At the r2SCAN level, a regular As-As bond with added H and OH near the interface of Al2O3 on As-terminated In0.5Ga0.5As(001) (1.2 Å into the In0.5Ga0.5As from interface 1, the upper As-terminated (001) face of In0.5Ga0.5As against Al2O3) (remark: one site in one model; shallow levels aren't counted; a lower structure may be missing; includes a wider rearrangement of the stack) shows a stable charge state q for EF anywhere in the In0.5Ga0.5As band gap of 0.00 e.